First-principles data

Compound & Space group & Case & lab value & Functional & Remark & Result \\
\hline
ZrF$_{4}$ & No. 67 & - & ZrF4 (β, monoclinic, C2/c): formation enthalpy = -456.8 kcal/mol (single crystal, 298.15 K) & r2SCAN+rVV10 & - & enthalpy of formation -3.98 eV per atom \\
o'-P2O5 & Pnma & - & - & HSE06 & - & calculated lowest direct bandgap 7.44 eV \\
Th$_{3}$Ni$_{3}$Bi$_{4}$ & No. 220 & - & - & r2SCAN with spin-orbit coupling & - & spin splitting at the top of the valence band with the r2SCAN meta-GGA 22 meV; CB-edge spin splitting Δ$_{c}$ from r2SCAN 5 meV; valley splitting Δ$_{v}$ of the valence band edge at the r²SCAN level 22 meV \\
TlSnS & P-3m1 & - & - & a learned potential, on a structure that the potential relaxed and DFT didn't & - & MLIP-relaxed volume (no DFT relaxation) 32.64 A^3/atom; formation energy from a machine-learning potential on its own relaxed structure without DFT relaxation -0.231 eV per atom; MLP-predicted formation energy with respect to competing phases for a structure relaxed by the MLP only, without DFT 133 meV per atom \\
HfNbMn$_{4}$(20-23) slab & No. 186 & - & - & PBEsol & - & surface energy 3.22 J m-2 \\
Mn$_{2}$FeRuO$_{6}$(01-12) slab & No. 146 & - & - & r2SCAN+U & may be polar & surface energy 1.29 J m-2 \\
Na$_{15}$Sn$_{4}$IO$_{18}$F$_{2}$ & No. 3 & - & - & HSE06 & - & calculated lowest direct bandgap 1.95 eV; calculated band-gap energy (incl. SOC) 1.95 eV \\
NaCaVO$_{4}$ & No. 63 & - & - & HSE06 & - & calculated lowest direct bandgap 5.34 eV \\
Th2Mn3Al & R-3m & (10-17) surface & - & r2SCAN & - & E$_{vac}$ − E$_{F}$ 3.36 eV \\
SbB2O3F3 & P-1 & - & - & r2SCAN+rVV10 & - & energy above the convex hull of competing phases 24 meV per atom \\
SrCdInSb2 & R-3m & - & - & r2SCAN+rVV10 & - & bulk modulus 43 GPa \\
CaSnCl$_{6}$ & No. 148 & - & - & derived from r2SCAN and from the RPA on the volume (on r2SCAN's orbitals) & - & RPA contraction 3.7 % \\
Th$_{2}$NiP$_{2}$(10-13) slab & No. 194 & NSP calculation & - & r2SCAN & - & E$_{vac}$ − E$_{F}$ 3.33 eV \\
Ti3Mn8Sn5 & Pm-3m & - & - & r2SCAN & - & crystallographic density D$_{x}$ 7.18 g/cm3; energy above the convex hull of competing phases 37 meV per atom; atomisation energy per atom 3.66 eV per atom; D(E$_{F}$) 0.32 per eV per atom \\
Zr$_{2}$RuO$_{6}$ & No. 139 & - & - & r2SCAN & - & enthalpy of formation -2.69 eV per atom \\
BeZnGe$_{2}$As$_{4}$ & No. 121 & - & - & r2SCAN & - & crystallographic density D$_{x}$ 5.12 g/cm3; energy above the convex hull of competing phases 15 meV per atom; atomisation energy per atom 3.29 eV per atom \\
Bi$_{2}$PoTe$_{2}$ & No. 12 & temperature: 300, doping: 20 & - & a constant relaxation time in r2SCAN with spin-orbit coupling & - & constant-relaxation-time thermoelectric power for 10²⁰ electrons/cm³ at 300 K -77 uV/K; constant-relaxation-time thermoelectric power for 10²⁰ holes/cm³ at 300 K 92 uV/K \\
Cs$_{2}$Ag$_{3}$HfF$_{12}$ & No. 5 & - & - & HSE06 & - & calculated electronic band gap 2.65 eV \\
Lu$_{2}$Zn$_{2}$O$_{5}$ & No. 166 & - & - & r2SCAN & - & total magnetic moment per atom 0.00 μB/atom \\
CuAl$_{3}$O$_{6}$ & No. 14 & - & - & r2SCAN & - & calculated electronic band gap 0.68 eV \\
IrZn$_{2}$Sb & No. 14 & - & - & r2SCAN+rVV10 & - & crystallographic density D$_{x}$ 10.31 g/cm3; energy above the convex hull of competing phases 106 meV per atom; atomisation energy per atom 3.65 eV per atom; D(E$_{F}$) 0.08 per eV per atom \\
Li$_{10}$Rh$_{2}$H$_{7}$ & No. 25 & - & - & r2SCAN & - & crystallographic density D$_{x}$ 2.48 g/cm3; atomisation energy per atom 2.58 eV per atom; D(E$_{F}$) 0.153 per eV per atom \\
GaSbS3 & Pnma & - & - & optB86b-vdW & - & crystallographic density D$_{x}$ 4.23 g/cm3; energy above the convex hull of competing phases 28 meV per atom \\
Li5SbTe & I41md & - & - & a learned potential, on a structure that the potential relaxed and DFT didn't & - & MLIP-relaxed volume (no DFT relaxation) 19.54 A^3/atom; formation energy from a machine-learning potential on its own relaxed structure without DFT relaxation -0.920 eV per atom; MLP-predicted formation energy with respect to competing phases for a structure relaxed by the MLP only, without DFT 23 meV per atom \\